First-principles data

We ran DFT (LDA) on wurtzite AlN with 16.7% Zn and 16.7% Si on the cation sublattice ((0001) layer biaxially strained by +3%, one Al$_{32}$Zn$_{8}$Si$_{8}$N$_{48}$ quasirandom cell, no configurational averaging) (remark: not checked against measurements) and found that its longitudinal bulk acoustic wave velocity along the c axis, open circuit is 9.55 km/s.
When substitutional Ti on the Pt site at the (111) intrinsic stacking fault in Pt (Fm-3m, cubic) is calculated with DFT (r2SCAN) (remark: not checked against measurements), the ΔE$_{seg}$ (site adjacent to the fault plane, nearest position, negative = segregation favored) is -0.009 eV and the E$_{seg}$ at the most stable site near the fault, negative for binding is -0.058 eV.
When a free-standing (111) film of 5 cation layers cut from polar orthorhombic (Pca21) ZrO2 (polar axis c, with 1 × (F⁻ added on the positive face and O replaced by F on the negative face) per 46 Å² cell) is calculated with r²SCAN+rVV10 (remark: not checked against measurements), the avg. bond length (cation layer no. 1 from the +P surface) is 2.131 Å, the avg. bond length (cation layer no. 2 from the +P surface) is 2.147 Å, the avg. bond length (cation layer no. 3 from the +P surface) is 2.148 Å, the avg. bond length (cation layer no. 4 from the +P surface) is 2.147 Å and the avg. bond length (cation layer no. 5 from the +P surface) is 2.120 Å.
When an O atom (bonded to 3 In and 1 Zn at 1.99 to 2.18 Å) in amorphous In-Ga-Zn oxide (In:Ga:Zn = 3:1:2) (defect-free, quenched sample 5) is calculated with LAK on r²SCAN geometries (remark: such values missed their lab check; a learned potential made the glass; the sign means little, as η is near 1), the nuclear quadrupole coupling constant C_Q of ¹⁷O is 1.37 MHz.
When Cl substituting for Ir at the Σ3 (111)[1-10] symmetric tilt grain boundary in CsCl-type IrAl (one solute atom per 0.62 nm²) is calculated with DFT (r2SCAN) (remark: not checked against measurements; the solute relaxes over 1 Å off that site), the solute segregation energy to the energetically preferred site from a substitutional site in bulk IrAl (negative if bound) is -2.96 eV.
We ran LAK on r²SCAN geometries on a Zn atom (bonded to 5 O; 2.37 Å from the defect) at interstitial H (charge +1; as a hydroxyl; nearest metals Zn at 2.4 Å, Zn at 2.4 Å, In at 2.5 Å, Ga at 2.6 Å and Ga at 2.9 Å) in amorphous InGaZnO4 (cooled at 3 K/ps) (remark: such values missed their lab check; a learned potential made the glass; includes a lasting rearrangement of the glass) and found that its ⁶⁷Zn quadrupolar coupling constant C_Q is -19.4 MHz.
When the initial uptake of bis(2,4-dimethylpentadienyl)ruthenium with no inhibitor on clean Ru(0001) slab versus a β-Si$_{3}$N$_{4}$(0001) slab with mixed termination (6.0 OH + 6.0 NH per nm²) (precursor supplied at 10 Pa) is calculated with transition-state theory on r²SCAN+rVV10 (no better than guessing on published processes) (remark: this method missed its lab check on sticking probabilities; first steps on ideal surfaces, not a film's selectivity; the slab has a lower form; this approach missed its lab check on selectivity; uptake on Ru(0001) may be too high; uptake on hydroxylated Si3N4 may be too low), the log₁₀ of the uptake selectivity ratio, Ru(0001) over hydroxylated Si$_{3}$N$_{4}$, at 150 °C is 9.6, the log₁₀ of the uptake selectivity ratio, Ru(0001) over hydroxylated Si$_{3}$N$_{4}$, at 250 °C is 7.6 and the log₁₀ of the uptake selectivity ratio, Ru(0001) over hydroxylated Si$_{3}$N$_{4}$, at 350 °C is 7.0.
We ran optB88-vdW//r²SCAN+rVV10 on bis(ethylcyclopentadienyl)ruthenium adsorbed on a full inhibitor layer of pyridine (bound by pyridine + H* → C5H6N*; 1.4 per nm²) on amorphous TiO$_{2}$ surface with an OH density of 4.1 nm⁻² (1.46 nm² of surface per supercell) (remark: not checked against measurements; one patch of a glass that a learned potential made; the reference layer relaxed to a lower form) and found that its energy change on adsorption of the intact molecule (negative if bound) is -1.20 eV.